formula & case & theory & remark & energy of the molecular precursor state relative to the gas-phase molecule plus the empty glass [eV] \\
\hline
hydrogenated amorphous silicon carbide (SiC:H) with 42% H (modelled as Si40C44H60) & reaction Si-CH3 + CH3OH → Si-OCH3 + CH4 of one molecule with one Si-CH3 bond, at one 1.88 Å bond picked as typical, with the attacked Si bonded to 4 C, and the leaving C to 3 H and 1 Si at angles of 106°, 108° and 120° to the bond & r2SCAN on r2SCAN+rVV10 geometries & not checked against measurements; the glass is a bond-switching model & 0.77 \\